optB88-vdW//rev-vdW-DF2 predicts that NbF2 adsorbed on Si-terminated NbSi2(10-12) (remark: the same calculation in rev-vdW-DF2 missed its lab check; the surface itself rearranges) has a formation energy (against Nb(s), HF(g) and H2(g)) of -2.90 eV.